Simulation summary

| crystal | symmetry | theory | remark | result |
|---|---|---|---|---|
| ScRhGaAl4 | P4/mmm, tetragonal | HSEsol+SOC | - | DOS near E_F (about ±0.2 eV) 0.222 states/eV per atom |
| Sn2O | P-3m1, trigonal | LAK | doubtful: it relaxed to a cell whose proportions differ from the given one's by over 8% | DOS near E_F (about ±0.2 eV) 0.328 states/eV per atom; mean Fermi speed 11.14 10⁵ m/s |
| ZnAgCu | I4mm, tetragonal | SOGGA11 | doubtful: it relaxed to a cell whose proportions differ from the given one's by over 8% | DOS near E_F (about ±0.2 eV) 0.316 states/eV per atom; mean Fermi speed 10.67 10⁵ m/s |
| NiAg5 | Cmmm, orthorhombic | r²SCAN | - | DOS near E_F (about ±0.2 eV) 0.357 states/eV per atom |